Simulation summary

the reaction HfBr4* + Si* → HfBr3* + SiBr* on Si-terminated HfSi(210) (axes b < c < a) was studied in harmonic transition-state theory on rev-vdW-DF2 (remark: this method missed its lab check on barriers), where its log10 of the site-normalized forward rate constant in s⁻¹ at unit coverages, 200 °C equals -1.4, its log10 of the site-normalized forward rate constant in s⁻¹ at unit coverages, 300 °C equals 1.0, its log10 of the site-normalized forward rate constant in s⁻¹ at unit coverages, 400 °C equals 2.7 and its log10 of the reverse reaction rate per site in s⁻¹ at unit coverages and 300 °C equals 3.8.
the reaction SiHOCH(CH<sub>3</sub>)<sub>2</sub>* → CH<sub>3</sub>CH(CH<sub>3</sub>)O* + SiH* on Si/Ti-terminated C54-TiSi<sub>2</sub>(131) (axes a < b < c) was studied in harmonic transition-state theory on rev-vdW-DF2 (remark: this method missed its lab check on barriers), where its log10 k<sub>f</sub>(200 °C) in s⁻¹ equals 11.7, its log10 k<sub>f</sub>(300 °C) in s⁻¹ equals 11.9, its log10 k<sub>f</sub>(400 °C) in s⁻¹ equals 12.0 and its log10 of the reverse reaction rate per site in s⁻¹ at unit coverages and 300 °C equals 7.9.
Within harmonic transition-state theory on optB88-vdW//rev-vdW-DF2, AlH<sub>2</sub>(CH<sub>3</sub>)* → AlH<sub>2</sub>* + CH<sub>3</sub>* on D0₂₃ ZrAl<sub>3</sub>(110) (Al-terminated) (remark: the same calculation in rev-vdW-DF2 missed its lab check on barriers) is found to have a log10 k<sub>f</sub>(200 °C) in s⁻¹ of 7.1, a log10 k<sub>f</sub>(300 °C) in s⁻¹ of 8.1, a log10 k<sub>f</sub>(400 °C) in s⁻¹ of 8.8, a log10 of the reverse reaction rate per site in s⁻¹ at unit coverages and 300 °C of 11.9 and a log10 of the reactive sticking probability at 300 °C of 0.0.
HCHO* → CH<sub>2</sub>* + O* on Mo(110) precovered with 4.5 N(CH<sub>3</sub>)<sub>2</sub>/nm² (A = 1.12 nm²) was studied in harmonic transition-state theory on rev-vdW-DF2 (remark: this method missed its lab check on clean surfaces' barriers; the layer rearranges into a higher form than its reference, and a lower one may exist), where its log10 k<sub>f</sub>(200 °C) in s⁻¹ equals 6.2, its log10 k<sub>f</sub>(300 °C) in s⁻¹ equals 7.4, its log10 k<sub>f</sub>(400 °C) in s⁻¹ equals 8.3 and its log10 of the reverse reaction rate per site in s⁻¹ at unit coverages and 300 °C equals -7.9.
Within harmonic transition-state theory on RPBE//rev-vdW-DF2, the bond scission of adsorbed CHCHCHCHCC that gives CCHCHCHCC* and H* on rhodium (100) is found to have a log10 k<sub>f</sub>(200 °C) in s⁻¹ of 7.3, a log10 k<sub>f</sub>(300 °C) in s⁻¹ of 8.4, a log10 k<sub>f</sub>(400 °C) in s⁻¹ of 9.2 and a log10 of the reverse reaction rate per site in s⁻¹ at unit coverages and 300 °C of 4.1.
the reaction Mo(N(CH3)2)3(NH3)* → Mo(HN(CH3)2)(N(CH3)2)2(NH2)* on Mo/N-terminated β-Mo2N(001) was studied in harmonic transition-state theory on RPBE//rev-vdW-DF2 (remark: only an estimate, as no saddle converged; further bonds break past the saddle), where its log10 k<sub>f</sub>(200 °C) in s⁻¹ equals 1.9, its log10 k<sub>f</sub>(300 °C) in s⁻¹ equals 3.9, its log10 k<sub>f</sub>(400 °C) in s⁻¹ equals 5.2 and its log10(k<sub>rev</sub>/s⁻¹) at 300 °C equals -2.3.
dissociation of adsorbed SiH<sub>3</sub>CH<sub>3</sub> into adsorbed CH<sub>3</sub> and SiH<sub>3</sub> on the Si-terminated (112) surface of tetragonal MoSi<sub>2</sub> carrying 4.0 PF<sub>3</sub> per nm² (A = 1.24 nm²) was studied in harmonic transition-state theory on RPBE//rev-vdW-DF2 (remark: the surface itself rearranges; the layer rearranges into a lower form than its reference; the layer has a lower arrangement that the search missed; counts from the reactant's rearranged layer; the top may be too high, as its layer is in a higher form than the reactant's; the search may have missed a lower arrangement of the layer; only an estimate, as no saddle converged; the reactant is unbound in this method, so this means little), where its log10 k<sub>f</sub>(200 °C) in s⁻¹ equals -8.0, its log10 k<sub>f</sub>(300 °C) in s⁻¹ equals -4.6 and its log10 k<sub>f</sub>(400 °C) in s⁻¹ equals -2.2.
Within harmonic transition-state theory on RPBE//rev-vdW-DF2, the dissociation of adsorbed CoH(PF<sub>3</sub>)<sub>4</sub> into adsorbed Co(PF<sub>3</sub>)<sub>4</sub> and H on Co/Si-terminated CoSi(100) at a preadsorbed Si coverage of 12.8 nm⁻² (A = 1.56 nm²) (remark: no saddle was found on the path; the reactant is unbound in this method, so this means little) is found to have a log10 k<sub>f</sub>(200 °C) in s⁻¹ of 7.2, a log10 k<sub>f</sub>(300 °C) in s⁻¹ of 8.4 and a log10 k<sub>f</sub>(400 °C) in s⁻¹ of 9.2.
Within harmonic transition-state theory on rev-vdW-DF2, the reaction Al(Me-amd)(C2H5)2* → Al(C2H5)2* + Me-amd* on Al/Cu-terminated θ-CuAl2(101) (Me-amd: N,N'-dimethylacetamidinate) (remark: this method missed its lab check on barriers) is found to have a log10 k<sub>f</sub>(200 °C) in s⁻¹ of 11.5, a log10 k<sub>f</sub>(300 °C) in s⁻¹ of 11.8, a log10 k<sub>f</sub>(400 °C) in s⁻¹ of 12.0, a log10 of the reverse reaction rate per site in s⁻¹ at unit coverages and 300 °C of 12.5 and a log10 of the reactive sticking probability at 300 °C of 0.0.
Within harmonic transition-state theory on optB88-vdW//rev-vdW-DF2, the reaction SiIOH* → OH* + SiI* on Si-terminated Mo5Si3(110) (remark: the same calculation in rev-vdW-DF2 missed its lab check on barriers; the barrier may be too low, as DFT didn't follow the whole path) is found to have a log10 k<sub>f</sub>(200 °C) in s⁻¹ of 3.3, a log10 k<sub>f</sub>(300 °C) in s⁻¹ of 4.9, a log10 k<sub>f</sub>(400 °C) in s⁻¹ of 6.0 and a log10 of the reverse reaction rate per site in s⁻¹ at unit coverages and 300 °C of 6.9.
Within harmonic transition-state theory on rev-vdW-DF2, the conversion of adsorbed CH<sub>2</sub>CH(CH)O and adsorbed oxygen into adsorbed CHCH(CH)O and adsorbed OH on Ir(100) (remark: this method missed its lab check on barriers) is found to have a log10 of the site-normalized forward rate constant in s⁻¹ at unit coverages, 200 °C of 3.2, a log10 of the site-normalized forward rate constant in s⁻¹ at unit coverages, 300 °C of 4.9, a log10 of the site-normalized forward rate constant in s⁻¹ at unit coverages, 400 °C of 6.2 and a log10 of the reverse reaction rate per site in s⁻¹ at unit coverages and 300 °C of 3.9.
Within harmonic transition-state theory on r2SCAN+rVV10//rev-vdW-DF2, N<sub>2</sub>H<sub>4</sub>* → NH<sub>2</sub>NH* + H* on Ru(0001) precovered with 5.9 CH<sub>3</sub>/nm² (A = 1.02 nm²) (remark: the same calculation in rev-vdW-DF2 missed its lab check on clean surfaces' barriers) is found to have a log10 k<sub>f</sub>(200 °C) in s⁻¹ of 6.7, a log10 k<sub>f</sub>(300 °C) in s⁻¹ of 7.9, a log10 k<sub>f</sub>(400 °C) in s⁻¹ of 8.7 and a log10 of the reverse reaction rate per site in s⁻¹ at unit coverages and 300 °C of 2.0.
Within harmonic transition-state theory on r2SCAN+rVV10//rev-vdW-DF2, Si<sub>3</sub>H<sub>8</sub>_ads + Cl_ads → SiH<sub>3</sub>SiH<sub>2</sub>SiH<sub>2</sub>_ads + HCl_ads on the Si-terminated tetragonal WSi<sub>2</sub>(112) surface pre-covered by 8.0 chlorine atoms per square nanometre (A = 1.24 nm²) (remark: the same calculation in rev-vdW-DF2 missed its lab check on clean surfaces' barriers; the surface itself rearranges; the layer rearranges into a lower form than its reference; the layer has a lower arrangement that the search missed; the barrier may be too high, as the path starts above the reactants' lowest state; the layer rearranges into a higher form than its reference, and a lower one may exist; may include a further rebuilding of the surface) is found to have a log10 of the site-normalized forward rate constant in s⁻¹ at unit coverages, 200 °C of -8.6, a log10 of the site-normalized forward rate constant in s⁻¹ at unit coverages, 300 °C of -5.0, a log10 of the site-normalized forward rate constant in s⁻¹ at unit coverages, 400 °C of -2.5 and a log10 of the reverse reaction rate per site in s⁻¹ at unit coverages and 300 °C of 3.9.
Within harmonic transition-state theory on optB88-vdW//rev-vdW-DF2, the conversion of adsorbed RuF5 and adsorbed AlCl3 into adsorbed AlCl3F and adsorbed RuF4 on Al/Ru-terminated RuAl(110) (remark: the same calculation in rev-vdW-DF2 missed its lab check on barriers; the path may rise further; only an estimate, as no saddle converged; further bonds break past the saddle) is found to have a log10 of the site-normalized forward rate constant in s⁻¹ at unit coverages, 200 °C of 11.2, a log10 of the site-normalized forward rate constant in s⁻¹ at unit coverages, 300 °C of 11.4, a log10 of the site-normalized forward rate constant in s⁻¹ at unit coverages, 400 °C of 11.6 and a log10 of the reverse reaction rate per site in s⁻¹ at unit coverages and 300 °C of -0.2.
the reaction SiH<sub>3</sub>Cl* → SiH<sub>3</sub>* + Cl* on Si-terminated Mo<sub>3</sub>Si(110) precovered with 3.7 N(CH<sub>3</sub>)<sub>2</sub> per nm² (A = 1.35 nm²) was studied in harmonic transition-state theory on optB88-vdW//rev-vdW-DF2 (remark: the same calculation in rev-vdW-DF2 missed its lab check on clean surfaces' barriers; an adsorbed state may be short-lived; the layer rearranges into a higher form than its reference, and a lower one may exist; the search may have missed a lower arrangement of the layer), where its log10 k<sub>f</sub>(200 °C) in s⁻¹ equals 7.9, its log10 k<sub>f</sub>(300 °C) in s⁻¹ equals 8.8 and its log10 k<sub>f</sub>(400 °C) in s⁻¹ equals 9.4.
the reaction Ti(N(CH3)2)2Cl2* + H* → Ti(N(CH3)2)2Cl* + HCl* on Al-terminated Al3Ti(110) precovered with 17.1 H per nm² (A = 1.4 nm²) was studied in harmonic transition-state theory on rev-vdW-DF2 (remark: this method missed its lab check on clean surfaces' barriers; the layer rearranges into a higher form than its reference, and a lower one may exist; the search may have missed a lower arrangement of the layer; only an estimate, as no saddle converged; may be too fast, as any rise to the separated fragments isn't counted), where its log10 of the site-normalized forward rate constant in s⁻¹ at unit coverages, 200 °C equals -10.4, its log10 of the site-normalized forward rate constant in s⁻¹ at unit coverages, 300 °C equals -6.2 and its log10 of the site-normalized forward rate constant in s⁻¹ at unit coverages, 400 °C equals -3.3.
Within harmonic transition-state theory on r2SCAN+rVV10//rev-vdW-DF2, CH<sub>3</sub>OH* → CH<sub>2</sub>OH* + H* on Al/Cu-terminated η2-CuAl(001) (axes b < c < a) (remark: the same calculation in rev-vdW-DF2 missed its lab check on barriers) is found to have a log10 k<sub>f</sub>(200 °C) in s⁻¹ of -3.5, a log10 k<sub>f</sub>(300 °C) in s⁻¹ of -0.9, a log10 k<sub>f</sub>(400 °C) in s⁻¹ of 1.0, a log10 of the reverse reaction rate per site in s⁻¹ at unit coverages and 300 °C of -0.5 and a log10 of the reactive sticking probability at 300 °C of -7.8.
the reaction Si2Cl6* → SiCl2SiCl3* + Cl* on Ni-terminated δ-Ni2Si(100) (axes b < a < c) precovered with 3.8 Cl per nm² (A = 1.05 nm²) was studied in harmonic transition-state theory on RPBE//rev-vdW-DF2 (remark: the layer rearranges into a higher form than its reference, and a lower one may exist; DFT didn't follow the whole path; may be too fast, as any rise to the separated fragments isn't counted; the reactant is unbound in this method, so this means little), where its log10 k<sub>f</sub>(200 °C) in s⁻¹ equals 2.7, its log10 k<sub>f</sub>(300 °C) in s⁻¹ equals 4.3 and its log10 k<sub>f</sub>(400 °C) in s⁻¹ equals 5.5.
Within harmonic transition-state theory on r2SCAN+rVV10//rev-vdW-DF2, the reaction AlH(CH<sub>3</sub>)<sub>2</sub>* → AlH(CH<sub>3</sub>)* + CH<sub>3</sub>* on Al/Ni-terminated NiAl(110) precovered with 2.4 acac per nm² (1.64 nm² cell, acac: acetylacetonate) (remark: the same calculation in rev-vdW-DF2 missed its lab check on clean surfaces' barriers; an adsorbed state may be short-lived) is found to have a log10 k<sub>f</sub>(200 °C) in s⁻¹ of 8.9, a log10 k<sub>f</sub>(300 °C) in s⁻¹ of 9.5 and a log10 k<sub>f</sub>(400 °C) in s⁻¹ of 9.9.
the reaction Si3H8* → SiH3SiH2* + SiH3* on Si-terminated PtSi(011) (axes b < a < c) precovered with 3.8 CH3 per nm² (A = 1.58 nm²) was studied in harmonic transition-state theory on optB88-vdW//rev-vdW-DF2 (remark: the same calculation in rev-vdW-DF2 missed its lab check on clean surfaces' barriers), where its log10 k<sub>f</sub>(200 °C) in s⁻¹ equals 4.7, its log10 k<sub>f</sub>(300 °C) in s⁻¹ equals 5.9, its log10 k<sub>f</sub>(400 °C) in s⁻¹ equals 6.7, its log10 of the reverse reaction rate per site in s⁻¹ at unit coverages and 300 °C equals -5.8 and its base-10 logarithm of the reaction probability per incident gas molecule at 300 °C, if not blocked by the layer equals -4.9.
the reaction NH3* + F* → NH2* + HF* on Si/Ti-terminated Ti5Si3(0001) was studied in harmonic transition-state theory on r2SCAN+rVV10//rev-vdW-DF2 (remark: the same calculation in rev-vdW-DF2 missed its lab check on barriers; run without spin, with rev-vdW-DF2's change with spin added; the program warned about an electronic state), where its log10 of the site-normalized forward rate constant in s⁻¹ at unit coverages, 200 °C equals -9.1, its log10 of the site-normalized forward rate constant in s⁻¹ at unit coverages, 300 °C equals -5.1, its log10 of the site-normalized forward rate constant in s⁻¹ at unit coverages, 400 °C equals -2.3 and its log10 of the reverse reaction rate per site in s⁻¹ at unit coverages and 300 °C equals 9.6.
the reaction SiH2I2* → SiHI2* + H* on Si-terminated IrSi(011) (axes b < a < c) precovered with 4.4 PF3 per nm² (A = 1.57 nm²) was studied in harmonic transition-state theory on optB88-vdW//rev-vdW-DF2 (remark: the same calculation in rev-vdW-DF2 missed its lab check on clean surfaces' barriers; the barrier may be too low, as DFT didn't follow the whole path), where its log10 k<sub>f</sub>(200 °C) in s⁻¹ equals -2.7, its log10 k<sub>f</sub>(300 °C) in s⁻¹ equals -0.2, its log10 k<sub>f</sub>(400 °C) in s⁻¹ equals 1.7 and its base-10 logarithm of the reaction probability per incident gas molecule at 300 °C, if not blocked by the layer equals -12.8.
Within harmonic transition-state theory on RPBE//rev-vdW-DF2, Si<sub>3</sub>H<sub>8</sub>* → SiH<sub>3</sub>SiH<sub>2</sub>SiH<sub>2</sub>* + H* on F-precovered, Si-terminated TaSi<sub>2</sub>(10-12) (15.7 F/nm²) (A = 1.53 nm²) (remark: the surface itself rearranges; the layer rearranges into a lower form than its reference; an adsorbed state may be short-lived; it may split as it lands; the layer has a lower arrangement that the search missed; counts from the reactant's rearranged layer; the search may have missed a lower arrangement of the layer; may include a further rebuilding of the surface; the reactant is unbound in this method, so this means little) is found to have a log10 k<sub>f</sub>(200 °C) in s⁻¹ of 0.7, a log10 k<sub>f</sub>(300 °C) in s⁻¹ of 2.7 and a log10 k<sub>f</sub>(400 °C) in s⁻¹ of 4.2.